Calculated properties

[PBEsol on r2SCAN+rVV10 geometries] P-doped rutile TiO2 (4 P on Ti sites and 1 Ti vacancy per 16 formula units), most stable of the configurations tested, unstressed P1 structure, axes as in ideal rutile with a ≤ b (remark: not checked against measurements; the rutile cell can't hold a distortion that may lower it): mean Born effective charge of Ti along a = 5.12 e, mean Born effective charge of Ti along b = 5.26 e, mean Born effective charge of Ti along c = 6.07 e, mean Born effective charge of P along a = 4.14 e, mean Born effective charge of P along b = 4.04 e, mean Born effective charge of P along c = 5.11 e
[PBEsol on r2SCAN+rVV10 geometries] a (001) superlattice of anatase TiO2 and SnO2, 5 and 1 cation planes in turn, stress-free, space group I-4m2, the ideal anatase cell's axes a ≤ b (remark: not checked against measurements): mean Born effective charge of Ti along a = 6.51 e, mean Born effective charge of Ti along b = 6.51 e, mean Born effective charge of Ti along c = 5.39 e, mean Born effective charge of Sn along a = 3.98 e, mean Born effective charge of Sn along b = 3.98 e, mean Born effective charge of Sn along c = 5.40 e
[PBEsol on r2SCAN+rVV10 geometries] periodic (111) heterostructure of alternating CaTiO3 and CaZrO3 perovskite layers, alternating 1 and 1 cation layers, zero stress, space group P21/c, pseudocubic axes with a ≤ b ≤ c (remark: not checked against measurements): mean Born effective charge of Ti along a = 6.38 e, mean Born effective charge of Ti along b = 6.42 e, mean Born effective charge of Ti along c = 6.42 e, mean Born effective charge of O along a = -2.90 e, mean Born effective charge of O along b = -2.93 e, mean Born effective charge of O along c = -2.93 e